Calculated properties

| Crystal | System | Theory | Remark | Ionization potential [eV] |
|---|---|---|---|---|
| ordered InTe0.25Se0.375S0.375 | N_Se (site 3 of 3) in a sheet, on 1 of 6 sublattice sites | r2SCAN+rVV10 | doubtful | 5.6 |